{"compound": "hafnium mononitride (HfN)", "space_group": "Fm3̄m, cubic", "system": "free-standing 0.23 nm thick (100) film, 1 monolayer, 300 K, transport along [001]", "method": "PBEsol on rescaled r2SCAN geometries", "remark": "not checked against measurements; functionals differ widely on its moments", "ballistic conductance normalised to width [G₀/nm]": 4.14, "ballistic conductance per unit cross-sectional area [×10¹⁵ S/m²]": 1.43, "area-normalized ballistic conductance relative to bulk": 1.33, "relative conductivity σ/σ_bulk (constant-τ approximation, same τ for both)": 0.672}